Simulation summary

Ti2TaNbMo4 [P2/m], 1 + 1 superlattice; LDA+SOC; N(E) within ~0.4 eV of EF 1.041 states/eV per atom
CrMoN₂ [P6₃/mmc]; PW91; N(E) within ~0.4 eV of EF 0.594 states/eV per atom
Zr₂Ta₂C₂PN [P4/mmm], SL with (m, n) = (3, 3); PBEsol; N(E) within ~0.4 eV of EF 0.372 states/eV per atom
TaNb3C2N2 [Pmm2], 1 + 1 superlattice; LAK; N(E) within ~0.4 eV of EF 0.401 states/eV per atom
CoNiAl₂ [P4/mmm]; PBE; N(E) within ~0.4 eV of EF 0.537 states/eV per atom; spin polarization near EF 1.43 %; largest atomic spin magnetic moment 0.449 Bohr magnetons
MnFe₂Co [Pmmm]; vdW-DF-cx; N(E) within ~0.4 eV of EF 1.054 states/eV per atom; spin polarization near EF 37.38 %; largest atomic spin magnetic moment 2.420 Bohr magnetons
Fe₆NiPt [P4/mmm], SL with (m, n) = (1, 1); PBEsol; N(E) within ~0.4 eV of EF 1.032 states/eV per atom; spin polarization near EF -46.53 %; largest atomic spin magnetic moment 2.687 Bohr magnetons
C15 ZrV2 [Fd-3m]; PBEsol; N(E) within ~0.4 eV of EF 1.805 states/eV per atom